First-principles data

With optB88-vdW, we obtain for Ga4N2PAs (P3m1) (P3m1 order with 30% unlike pairs) (remark: doubtful: it includes the strain energy of another functional's geometry) a relative energy taking the P3m1 atomic ordering with 40% unlike-species pairs as zero of -8.921 meV atom⁻¹.

With mBEEF, we obtain for trigonal ZrMoSi2C4 (P3m1, No. 156) (P3m1 order with 10% unlike pairs) (remark: doubtful: it includes the strain energy of another functional's geometry) a relative energy taking the P3m1 atomic ordering with 40% unlike-species pairs as zero of -101.1 meV atom⁻¹.

Calculations on trigonal NbMoSi2C4 (P3m1, No. 156) (P3m1 order with 30% unlike pairs) with r2SCAN+rVV10 (remark: doubtful: it includes the strain energy of another functional's geometry) yield a relative energy taking the P3m1 atomic ordering with 40% unlike-species pairs as zero of -59.13 meV atom⁻¹.

Calculations on trigonal Ta2TiSiC4 (P3m1, No. 156) (P3m1 order with 10% unlike pairs) with DFT (r2SCAN) yield a relative energy taking the P3m1 atomic ordering with 40% unlike-species pairs as zero of 3.036 meV atom⁻¹.